Simulation summary

gas-phase dissociation Ru(CO)2(CNMe)⁺ → Ru(CO)2⁺ + CNMe, CNMe: methyl isocyanide by ωB97M-V//ωB97X-D3(BJ) (remark: not checked against measurements; unsure, as CCSD(T) disagrees) => dissociation energy D_0 2.73 eV
amorphous Ga-Zn oxide (Ga:Zn = 1:1), Ga atom (bonded to 5 O; 3.27 Å from the defect) at an O vacancy (charge 0; the missing O was bonded to 3 Ga; nearest metals Ga at 1.5 Å, Ga at 1.7 Å, Ga at 2.7 Å, Zn at 3.1 Å and Zn at 3.2 Å) by r2SCAN (remark: not checked against measurements; a learned potential made the glass; with the core hole its sign may differ) => initial-state chemical shift of the Ga 1s binding energy from its mean in the defect-free film -0.14 eV, initial-state Ga 1s core-level binding energy shift relative to the same atom in the defect-free structure -0.23 eV
amorphous SiO2 with 4.1 OH/nm², reaction O-H* + HfCp(OMe)3 → O-Hf(C5H5)(OMe)2* + MeOH (HfCp(OMe)3 = (cyclopentadienyl)trimethoxohafnium) at a full inhibitor layer of (dimethylamino)trimethylsilane (bound by SiMe3(NMe2) + H* → SiC3H9* + C2H7N; 2.8 per nm²), less one molecule per cell,, cell footprint 1.45 nm², gas pressure set to 10 Pa by transition-state theory on r2SCAN+rVV10 (remark: not checked against measurements; one patch of a glass that a learned potential made; the slab has a lower form; with estimated vibrations) => log10 of the net turnover frequency in s⁻¹ at 150 °C, neglecting competing reactions 2.6, log10 of the net turnover frequency in s⁻¹ at 250 °C, neglecting competing reactions 1.1, log10 of the net turnover frequency in s⁻¹ at 350 °C, neglecting competing reactions 0.1
amorphous In-Ga-Zn-O (In:Ga:Zn = 2:1:2), O atom (bonded to 2 In, 1 Ga and 1 Zn; 3.58 Å from the defect) at interstitial H (charge -1; as H on metal; nearest metals Ga at 1.7 Å, In at 1.9 Å, In at 3.0 Å, Ga at 3.0 Å and In at 3.2 Å) by LAK on r2SCAN geometries (remark: such values missed their lab check; a learned potential made the glass; usually not the lowest form at this charge) => ¹⁷O quadrupolar coupling constant C_Q -1.88 MHz